* silanol-terminated SiO2 (α-cristobalite, (101) face) with 4.9 single ≡Si–OH sites per nm², C atom (in C7H12HfNO2; bonded to H, 2 C and Hf; one of 5 alike) of the adsorbed product of the step O-Hf(C5H5)(NMe2)2* + H2O2 → O-Hf(C5H5)(NMe2)(OOH)* + HNMe2 (earlier: HfCp(NMe2)3 binds at O-H and loses NMe2 as HNMe2), coverage 0.61 × 10¹⁴ cm⁻²: HSE06 ΔSCF on r²SCAN+rVV10 geometries (remark: its lab check passed, but had no case like this; the product may have lower forms) BE(C 1s) relative to E_vac of the surface prior to adsorption (single-line experimental calibration) 290.07 eV
* Rb2SbBr6 in Fm-3m, r2SCAN structure: r²SCAN + spin-orbit coupling (remark: without dispersion, so weakly bound layers or chains may lie too far apart) ⟨vF⟩ 2.64 ×10⁵ m/s
* the reaction CH3C(CH2)C(CH3)CH2O* + O* → CH3C(CH2)C(CH3)CHO* + OH* on Ru(10-15): r²SCAN+rVV10//rev-vdW-DF2 (remark: the same calculation in rev-vdW-DF2 missed its lab check) activation energy relative to the separately adsorbed reactants 1.73 eV
* oxygen vacancy in 10:1:1 amorphous In-Ga-Zn oxide (In:Ga:Zn cation ratio), Δμ = 0 relative to ½O2, EF = CBM, sample 3 with 177 atoms: DD-PBE0 (remark: a learned potential made the glass; not checked against measurements; corrected for the glass's own relaxation) E_f + Em (lowest formation energy, long-range migration barrier), q = +2 2.79 eV
* Br loss from adsorbed MoOBr2 to give MoOBr* and Br* on β-Mo2N(001) with Mo/N termination: optB88-vdW//rev-vdW-DF2 (remark: this method puts whole depositions too far uphill) energy change of the surface reaction, each species adsorbed on its own -0.94 eV
* a free-standing (100) film of 6 cation layers cut from polar orthorhombic (Pca21) ZrO2, polar axis c, with 2 NH3 taken up on each face per 26 Å² cell: r²SCAN+rVV10 (remark: not checked against measurements) surface energy γ (mean of both faces, relative to the crystal and free NH3 at 0 K) 0.5 J m⁻², total energy referenced to the bulk monoclinic (P21/c) crystal and isolated NH3 molecules at T = 0 K 174.7 meV per cation, polymorph energy of the bulk from which the slab was cut, measured from the monoclinic (P21/c) bulk 34.8 meV per cation, energy of adsorption on the initially bare film, per NH3 (negative when energetically favoured) -0.999 eV
* the gas-phase reaction ZnCl(iPr-amd) → ZnCl + iPr-amd, iPr-amd: N,N'-diisopropylacetamidinato: a collision-limit estimate on CCSD(T)//PBE0-D3(BJ) (remark: not checked against measurements) common logarithm of an upper bound on the high-pressure-limit rate constant in s⁻¹ at 200 °C -24.9, common logarithm of an upper bound on the high-pressure-limit rate constant in s⁻¹ at 300 °C -17.2, common logarithm of an upper bound on the high-pressure-limit rate constant in s⁻¹ at 400 °C -11.8
* interstitial H in amorphous Ga-Zn oxide (Ga:Zn = 1:1), Fermi level at the conduction band minimum, against ½H2: HSE06 hybrid DFT (remark: a learned potential made the glass; the activation energy is too high, to judge by measurements) standard deviation among samples of the sum E_f(most stable site) + long-range Em, charge +1 0.07 eV
* zinc indium gallium oxide ZnInGaO4 in R3m, Ta atom occupying a Ga lattice site (Ta_Ga), ordered cell, q = +2, no phonon-electron scattering, n_def = 1e20 cm⁻³, isotropic average: HSE06 (partly with r²SCAN force constants) + T-matrix and Boltzmann transport (remark: the same calculation in r2SCAN missed its lab check on dopants that give free carriers; the defect's scattering is probably a little low; the real, disordered material conducts heat much less well; probably a little high, from the phonon mesh) decrease in the lattice contribution to the thermal conductivity at 300 K 20 %, Δ(1/κ) at 300 K 9.6 m K/kW
* amorphous indium gallium zinc oxide (In:Ga:Zn = 1:1:4 in atomic ratio) with interstitial hydrogen, averaged across samples: r2SCAN meta-GGA (remark: a learned potential made the glass; not checked against measurements; the RPA puts such levels lower in energy; some of its traps are shallow in r2SCAN, and may ionise in a larger cell) E_CBM − ε(+1/-1), each charge state in its own ground-state site -0.73 eV
* gaseous GaCl2(StBu), name: (tert-butanethiolato)dichlorogallium: binary-encounter-Bethe (BEB) theory on Hartree-Fock orbitals with an ωB97M-V threshold (remark: not checked against measurements) Maxwell-averaged electron ionisation rate coefficient ⟨σv⟩ at Te = 2 eV 4.1e-16 m³/s, Maxwell-averaged electron ionisation rate coefficient ⟨σv⟩ at Te = 3 eV 3.7e-15 m³/s, Maxwell-averaged electron ionisation rate coefficient ⟨σv⟩ at Te = 5 eV 2.7e-14 m³/s, Maxwell-averaged electron ionisation rate coefficient ⟨σv⟩ at Te = 10 eV 1.5e-13 m³/s
* gaseous Ta(OH)4⁻, singlet, anion of: tetrahydroxotantalum: ωB97X-D3(BJ) Hirshfeld charge on Ta 0.17 e, net Hirshfeld charge per coordinated OH group -0.29 e